DFT results

## TaNbMoRh in F4̄3m, Ag_Rh defect, 1 in every 8 substituted
HSE06 results
remark: doubtful: it includes the strain energy of another functional's geometry
substitutional energy: 2.28 eV

## In₂S in R3̄m, Tl_In defect (3-fold site), 1 in every 16 substituted
MS0 results
remark: doubtful: it includes the strain energy of another functional's geometry
substitutional energy: 0.09 eV

## chalcopyrite MgSiP₂, Ca_Mg defect, 1 in every 10 substituted
PBEsol+D3(BJ) results
remark: doubtful: it includes the strain energy of another functional's geometry
substitutional energy: -0.43 eV

## Sc₅InAl₂ in I4/mcm, Lu_Sc defect (6-fold site), 1 in every 20 substituted
rev-vdW-DF2 results
remark: doubtful: it includes the strain energy of another functional's geometry
substitutional energy: 0.22 eV

## enargite (Cu₃AsS₄), N_S defect (site 2 of 3), 1 in every 16 substituted
LDA results
remark: doubtful: it includes the strain energy of another functional's geometry
substitutional energy: 1.48 eV

## Y₅Al₃C₄ in P4/mbm, Si_C defect (next to 1 Al), 1 in every 16 substituted
BLYP results
remark: doubtful: it includes the strain energy of another functional's geometry
substitutional energy: 2.03 eV

## antiperovskite Mn₄N in Pm3̄m, Ag_Mn defect (12-fold site), 1 in every 32 substituted
PET-OMat-S (machine-learned potential) results
substitutional energy: 0.53 eV

## SnSi6C2Ge5 in P1, As substituting for Ge (site 1 of 5), 1 in 10
r²SCAN results
substitutional energy: 0.31 eV

## ZrNbSnS6 in P3m1, As substituting for S (site 5 of 6), 1 in 24
r2SCAN+D3(BJ) results
substitutional energy: 2.15 eV

## Zr₄GaN₂S in P6̄m2, Hf_Zr defect (site 2 of 2), 1 in every 16 substituted
optB88-vdW results
remark: doubtful: it includes the strain energy of another functional's geometry
substitutional energy: -0.05 eV

## CaWO₄ in I4₁/amd, substitutional vanadium impurity at the W site, 1 in every 6 substituted
r²SCAN results
substitutional energy: 1.78 eV

## Ti₃TaC₂ in P6₃/mmc, P_C defect, 1 in every 16 substituted
r2SCAN+SOC results
remark: doubtful: it includes the strain energy of another functional's geometry
substitutional energy: 1.38 eV

## Ge₄Si₅C₃ in P3m1, Sb_Ge defect (site 1 of 4), 1 in every 12 substituted
OFR2 results
remark: doubtful: it includes the strain energy of another functional's geometry
substitutional energy: 0.71 eV

## CaCuIn2 in Cmcm, Sr substituting for Ca, 1 in 8
AM05 results
remark: doubtful: it includes the strain energy of another functional's geometry
substitutional energy: 0.11 eV

## Sr₂Pd₄CuSn₃ in P4̄m2, In_Pd defect (site 1 of 3), 1 in every 16 substituted
r2SCAN+D3(BJ)-ATM results
substitutional energy: 0.83 eV

## trirutile-type MgTa₂O₆, Cd_Ta defect, 1 in every 8 substituted
r²SCAN results
substitutional energy: 12.61 eV

## Au in Fm-3m, Sc substituting for Au, 1 in 27
PBEsol results
substitutional energy: -2.35 eV

## sulphotsumoite (Bi₃Te₂S), Cd_Bi defect (next to 3 Bi), 1 in every 18 substituted
LDA results
remark: doubtful: it includes the strain energy of another functional's geometry
substitutional energy: 0.89 eV

## Ta₃Ru₄Al in P4/mmm, Si_Al defect, 1 in every 4 substituted
r2SCAN+SOC results
remark: doubtful: it includes the strain energy of another functional's geometry
substitutional energy: 0.69 eV

## Sc4AgCu2Zn in R-3m, Cd substituting for Cu, 1 in 8
HSE06 results
substitutional energy: -0.07 eV

## W2S3Te, V substituting for W (next to 5 S and 1 Te) in a sheet, 1 in 12
LDA results
remark: doubtful: it includes the strain energy of another functional's geometry
substitutional energy: 0.09 eV

## CsLaTe2 in R-3m, S substituting for Te, 1 in 14
r2SCAN+D3(BJ)-ATM results
substitutional energy: -0.78 eV

## In6Al2P5As3 in P1, Fe substituting for Al (next to 2 As and 2 P), 1 in 4
HSE06 results
remark: doubtful: it includes the strain energy of another functional's geometry
substitutional energy: 1.65 eV

## LaGa2Al2 in I4/mmm, Lu substituting for La, 1 in 9
HSE06 results
remark: doubtful: it includes the strain energy of another functional's geometry
substitutional energy: 1.27 eV

## MnPd₅As in P4/mmm, Si_As defect, 1 in every 4 substituted
HSE06 results
substitutional energy: -0.55 eV

## MgNiP₂O₇ in C2, N_O defect (site 1 of 4), 1 in every 21 substituted
GAM results
substitutional energy: 4.14 eV

## KNaLi₂S₂ in P4mm, Ba_K defect, 1 in every 4 substituted
PBEsol results
substitutional energy: 0.32 eV

## Si₂C in I4̄m2, Ga_Si defect (next to 4 C), 1 in every 20 substituted
PET-OMat-S (machine-learned potential) results
substitutional energy: 0.09 eV

## Mg₃TiRh₄ in P4/mmm, Au_Rh defect, 1 in every 16 substituted
PBEsol results
substitutional energy: -0.22 eV

## HfZr₂TiSe₈ in P3m1, Cl_Se defect (site 7 of 8), 1 in every 32 substituted
vdW-DF3-opt2 results
substitutional energy: -0.66 eV

## t-ZrO₂, Cd_Zr defect, 1 in every 16 substituted
PBEsol results
substitutional energy: 11.06 eV

## SrCa₃Pt₈ in Cm, Ba_Ca defect (next to 1 Ca, 12 Pt and 3 Sr), 1 in every 9 substituted
optB88-vdW results
remark: doubtful: it includes the strain energy of another functional's geometry
substitutional energy: 0.67 eV